Formula & Space group & Case & Functional & Remark & Result \\
\hline
Sn4TeSSe2 & - & sheet & PBEsol & - & calculated VBM–CBM gap 0.4 eV \\
Hg$_{2}$SSe(11$\bar{2}$0) surface & P3m1 & film thickness 4.3 Å & PET-OMat-S (machine-learned potential) & - & γ$_{surf}$ 0.1 J m⁻² \\
BaCaPb$_2$Ti$_4$O$_{12}$ & Amm2 & - & PBE & - & formation energy -2.7 eV/atom \\
TiHfZn$_{2}$Cu$_{4}$Se$_{8}$ & C2 & - & RPBE & doubtful: it includes the strain energy of another functional's geometry & enthalpy of mixing ΔH$_{mix}$ from the I$\bar{4}$ end members Cu$_{2}$ZnHfSe$_{4}$ and Cu$_{2}$ZnTiSe$_{4}$ 0.673 meV per atom \\
CoMo$_{2}$S$_{4}$(100) surface & C2/m & film thickness 16.9 Å & RPBE & doubtful: it includes the strain energy of another functional's geometry & γ$_{surf}$ 2.2 J m⁻² \\
VMoS$_{2}$Se$_{2}$ & P3m1 & - & PBE+D3(BJ) & - & density of states within about 0.4 eV of the Fermi energy 0.273 states/eV per atom; spin polarization around the Fermi energy -22.46 %; largest atomic spin magnetic moment 0.764 μ_B \\
YKF$_{2}$I$_{2}$ & R3m & two-dimensional (2D) nanosheet, 1L nanosheet & PBE+D3(BJ) & - & formation energy -2.4 eV/atom \\
Sn$_{2}$Tl$_{3}$CsCl$_{12}$ & P$\bar{4}$m2 & - & r2SCAN & - & enthalpy of mixing ΔH$_{mix}$ from the Fm$\bar{3}$m end members Tl$_{2}$SnCl$_{6}$ and Cs$_{2}$SnCl$_{6}$ 3.225 meV per atom \\